Computed values

Task: estimate the r²SCAN+D3(BJ) result for trigonal copper monoiodide (P3m1).
Answer: hole effective mass (harmonic mean over directions) 0.723 m_e
Experimentally, CuI (F-43m) has a hole mass of 1.4 m_e (from emission band temperature shift, exciton-electron collision emission).